Calculated properties

compound; space group; case; theory; result
TaNbC; #164; (11-20) in-plane biaxial strain of +1.5%, no out-of-plane cell relaxation; DFT (LDA); "E_strain 11.30 meV atom⁻¹; ⟨σ∥⟩ (tension positive) 8.680 GPa"
Zn2SiGeN4; Pc; +2% biaxial strain in the (001) plane; MACE-MPA-0 (machine-learned potential); "E_strain 9.609 meV atom⁻¹; ⟨σ∥⟩ (tension positive) 6.775 GPa"
anti-CdCl2-type Cs2O; #166; (0001) in-plane biaxial strain of +1%; AM05; "E_strain 0.653 meV atom⁻¹; ⟨σ∥⟩ (tension positive) 0.291 GPa"
Zr3Fe4Sb2; P-62m; +3% uniaxial strain along [11-20]; MACE-MPA-0 (machine-learned potential); "E_strain 5.476 meV atom⁻¹; σ (uniaxial, tension positive) 3.228 GPa"